Calculated properties

r2SCAN run on P at the Σ5 (210)[001] symmetric tilt grain boundary in bcc W, most stable interstitial site, one solute atom per 0.90 nm² (remark: this method missed its lab check; may depend strongly on the coverage) finished: energy change on moving the solute from a substitutional site in bulk W to the segregation site = -2.22 eV